Calculated properties

Crystal  Symmetry  Case  Functional  Remark  Result
rutile TiO2  P42/mnm  F on O's site next to F on O's site, charge 0, spin 1, about C2 symmetry, nucleus: O with 3 Ti at 1.87 to 2.02 Å, 2.02 Å from the atom with the most spin, mean of 2 alike  r2SCAN on HSE06 geometries  in a test radical the isotropic part was over 25% off the all-electron value  isotropic part of the ¹⁷O hyperfine tensor 1.97 MHz; uniaxial hyperfine constant b of the oxygen-17 nucleus (A∥ = a + 2b) -0.89 MHz
α-Al2O3  R-3c  Cl on O's site next to Ga on Al's site, charge 0, spin 1/2, about C1 symmetry, nucleus: O with 3 Al at 1.81 to 1.91 Å, 2.47 Å from the atom with the most spin  HSE06  this charge is never the stable one  isotropic part of the ¹⁷O hyperfine tensor -17.2 MHz; uniaxial hyperfine constant b of the oxygen-17 nucleus (A∥ = a + 2b) -3.05 MHz; atomic spin population (Voronoi partitioning) 0.023 electrons; integrated s spin density inside the atomic PAW sphere 0.002 electrons; PAW-sphere p spin population of the atom 0.013 electrons
hafnon (hafnium orthosilicate)  -  Co_Hf center, charge -2, spin 3/2, about Cs symmetry, nucleus: O with 1 Si at 1.60 Å and 1 Hf at 2.03 Å, 2.33 Å from the atom with the most spin, mean of 2 alike  PBEsol on HSE06 geometries  -  isotropic part of the ¹⁷O hyperfine tensor -7.20 MHz; uniaxial hyperfine constant b of the oxygen-17 nucleus (A∥ = a + 2b) -2.62 MHz; nuclear quadrupole coupling constant of ¹⁷O -2.90 MHz; atomic spin population (Voronoi partitioning) 0.040 electrons
HfZrO4 (hafnium zirconate)  Pc  nearest-neighbor Al_Zr–N_O pair, polar orthorhombic phase, Hf and Zr in alternate (001) planes, charge +3, spin 1/2, on the O site with 1 Hf and 2 Zr at a mean 2.11 Å, about C1 symmetry, nucleus: O with 1 Al at 1.90 Å, 1 Zr at 2.16 Å and 2 Hf at 2.22 to 2.27 Å, 2.59 Å from the atom with the most spin  r2SCAN on HSE06 geometries  in a test radical the isotropic part was over 25% off the all-electron value  isotropic part of the ¹⁷O hyperfine tensor -1.28 MHz; uniaxial hyperfine constant b of the oxygen-17 nucleus (A∥ = a + 2b) -2.32 MHz
m-zirconium oxide  -  Se_O center, charge -1, spin 1/2, on the O site with 3 Zr at a mean 2.09 Å, about C1 symmetry, nucleus: O with 4 Zr at 2.15 to 2.27 Å, 2.27 Å from the atom with the most spin  r2SCAN on HSE06 geometries  in a test radical the isotropic part was over 25% off the all-electron value  isotropic part of the ¹⁷O hyperfine tensor -0.17 MHz; uniaxial hyperfine constant b of the oxygen-17 nucleus (A∥ = a + 2b) -1.88 MHz
monoclinic hafnium dioxide  P2_1/c  Lu_Hf center, charge 0, spin 1/2, about C1 symmetry, nucleus: O with 3 Hf at 2.04 to 2.16 Å, 2.71 Å from the atom with the most spin  DD-PBE0 on HSE06 geometries  a lower, rearranged state exists  isotropic part of the ¹⁷O hyperfine tensor -10.8 MHz; uniaxial hyperfine constant b of the oxygen-17 nucleus (A∥ = a + 2b) -13.1 MHz; nuclear quadrupole coupling constant of ¹⁷O -1.49 MHz; atomic spin population (Voronoi partitioning) 0.076 electrons
rutile GeO2  P42/mnm  Cr on Ge's site, charge -1, spin 3/2, about D2h symmetry, nucleus: O with 2 Ge at 1.84 to 1.86 Å and 1 Cr at 1.94 Å, 1.94 Å from the atom with the most spin, mean of 4 alike  r2SCAN on HSE06 geometries  in a test radical the isotropic part was over 25% off the all-electron value  isotropic part of the ¹⁷O hyperfine tensor 1.30 MHz; uniaxial hyperfine constant b of the oxygen-17 nucleus (A∥ = a + 2b) -1.48 MHz
rutile stannic oxide  P4_2/mnm  Tc_Sn center, charge 0, spin 3/2, about D2h symmetry, nucleus: O with 1 Tc at 2.02 Å and 2 Sn at 2.07 Å, 2.02 Å from the atom with the most spin, mean of 4 alike  HSE06  -  isotropic part of the ¹⁷O hyperfine tensor 0.12 MHz; uniaxial hyperfine constant b of the oxygen-17 nucleus (A∥ = a + 2b) -2.91 MHz; nuclear quadrupole coupling constant of ¹⁷O 6.21 MHz; quadrupolar asymmetry parameter ηQ 0.14; atomic spin population (Voronoi partitioning) 0.078 electrons; PAW-sphere p spin population of the atom 0.033 electrons
cubic yttrium(III) oxide  -  nearest-neighbor Ca_Y–Ge_Y pair, charge +1, spin 1/2, on the Y site with 6 O at a mean 2.28 Å and the Y site with 6 O at a mean 2.28 Å, about C1 symmetry, nucleus: O with 1 Ge at 1.81 Å and 3 Y at 2.46 to 2.68 Å, 2.76 Å from the atom with the most spin  PBEsol on HSE06 geometries  -  isotropic part of the ¹⁷O hyperfine tensor -4.76 MHz; uniaxial hyperfine constant b of the oxygen-17 nucleus (A∥ = a + 2b) -14.2 MHz; nuclear quadrupole coupling constant of ¹⁷O -5.70 MHz; atomic spin population (Voronoi partitioning) 0.089 electrons
wurtzite zinc(II) oxide  -  nearest-neighbor Cu_Zn–N_O pair, charge +3, spin 1/2, about Cs symmetry, nucleus: O with 1 Cu at 1.81 Å and 3 Zn at 1.96 to 2.02 Å, 2.84 Å from the atom with the most spin, mean of 2 alike  DD-PBE0 on HSE06 geometries  may be spin-contaminated  isotropic part of the ¹⁷O hyperfine tensor 5.33 MHz; uniaxial hyperfine constant b of the oxygen-17 nucleus (A∥ = a + 2b) 8.33 MHz; nuclear quadrupole coupling constant of ¹⁷O -1.82 MHz; atomic spin population (Voronoi partitioning) -0.047 electrons
hexagonal La2O3  P-3m1  vacancy of O, charge -2, spin 1, on the O site with 4 La at a mean 2.39 Å, about C3v symmetry, nucleus: O with 4 La at 2.35 to 2.48 Å, 8.49 Å from the atom with the most spin  PBEsol on HSE06 geometries  -  isotropic part of the ¹⁷O hyperfine tensor 2.05 MHz; uniaxial hyperfine constant b of the oxygen-17 nucleus (A∥ = a + 2b) 0.12 MHz; nuclear quadrupole coupling constant of ¹⁷O -0.61 MHz; atomic spin population (Voronoi partitioning) -0.001 electrons
β-Ga2O3  C2/m  Cl on O's site next to N on O's site, charge +1, spin 1/2, on the O site with 3 Ga at a mean 1.91 Å and the O site with 3 Ga at a mean 1.87 Å, about C1 symmetry, nucleus: O with 3 Ga at 1.80 to 1.95 Å, 2.97 Å from the atom with the most spin  PBEsol on HSE06 geometries  -  isotropic part of the ¹⁷O hyperfine tensor -2.87 MHz; uniaxial hyperfine constant b of the oxygen-17 nucleus (A∥ = a + 2b) -5.04 MHz; nuclear quadrupole coupling constant of ¹⁷O 6.13 MHz; atomic spin population (Voronoi partitioning) 0.030 electrons
rock salt magnesia  -  nearest-neighbor Na_Mg–V_Mg pair, charge +1, spin 2, about C2v symmetry, nucleus: O with 6 Mg at 2.06 to 2.14 Å, 5.83 Å from the atom with the most spin, mean of 2 alike  PBEsol on HSE06 geometries  -  isotropic part of the ¹⁷O hyperfine tensor -0.28 MHz; uniaxial hyperfine constant b of the oxygen-17 nucleus (A∥ = a + 2b) -1.66 MHz; nuclear quadrupole coupling constant of ¹⁷O -0.62 MHz; atomic spin population (Voronoi partitioning) 0.043 electrons
h-boron nitride  -  nearest-neighbor O_N–V_B pair, at the measured lattice, charge 0, spin 1, about C2v symmetry, nucleus: O with 2 B at 1.38 Å, part of the defect, 2.76 Å from the atom with the most spin  PBEsol on HSE06 geometries  -  isotropic part of the ¹⁷O hyperfine tensor -22.6 MHz; uniaxial hyperfine constant b of the oxygen-17 nucleus (A∥ = a + 2b) -5.23 MHz; nuclear quadrupole coupling constant of ¹⁷O -4.60 MHz; atomic spin population (Voronoi partitioning) 0.067 electrons
low quartz (silicon dioxide)  -  nearest-neighbor Ge_Si–Cu_i pair, charge +2, spin 1/2, about C1 symmetry, nucleus: O with 2 Si at 1.63 to 1.66 Å, 2.46 Å from the atom with the most spin  HSE06  -  isotropic part of the ¹⁷O hyperfine tensor -10.8 MHz; uniaxial hyperfine constant b of the oxygen-17 nucleus (A∥ = a + 2b) -2.84 MHz; nuclear quadrupole coupling constant of ¹⁷O -4.83 MHz; quadrupolar asymmetry parameter ηQ 0.85; atomic spin population (Voronoi partitioning) 0.013 electrons; integrated s spin density inside the atomic PAW sphere 0.001 electrons
antiferrodistortive strontium titanium oxide  -  Rh_Ti center, charge +1, spin 1, about C1 symmetry, nucleus: O with 1 Ti at 1.92 Å, 1 Rh at 1.99 Å and 2 Sr at 2.71 Å, 1.99 Å from the atom with the most spin  HSE06  some of the distortion may be the host's own  isotropic part of the ¹⁷O hyperfine tensor -0.10 MHz; uniaxial hyperfine constant b of the oxygen-17 nucleus (A∥ = a + 2b) -2.49 MHz; nuclear quadrupole coupling constant of ¹⁷O -5.58 MHz; quadrupolar asymmetry parameter ηQ 0.13; atomic spin population (Voronoi partitioning) 0.018 electrons; PAW-sphere p spin population of the atom 0.012 electrons
Si2N2O (disilicon dinitride oxide)  Cmc2_1  Bi_Si center, charge -2, spin 1/2, about C1 symmetry, nucleus: O with 2 Si at 1.64 Å, 2.82 Å from the atom with the most spin  HSE06  this charge is never the stable one  isotropic part of the ¹⁷O hyperfine tensor -4.13 MHz; uniaxial hyperfine constant b of the oxygen-17 nucleus (A∥ = a + 2b) -1.36 MHz; nuclear quadrupole coupling constant of ¹⁷O -5.68 MHz; quadrupolar asymmetry parameter ηQ 0.12; atomic spin population (Voronoi partitioning) 0.025 electrons; PAW-sphere p spin population of the atom 0.005 electrons